First-principles data

According to r²SCAN, an interstitial copper atom (Cu(i)) in HgZn3O4 (Pmn21) has a relaxation volume of one Cu interstitial of 14.0 Å3 and a Cu-induced change in net cell magnetic moment (one atom added) of 0.00 μB. According to r²SCAN, a (101) slab of Sc2NiGa8 (P4/mmm) (NM calculation) has a vacuum work function of 4.09 eV.